Computed values

LAK predicts that ordered Mg0.5Zn0.5Se (P-4m2) has an average electron effective mass of 0.19 mₑ.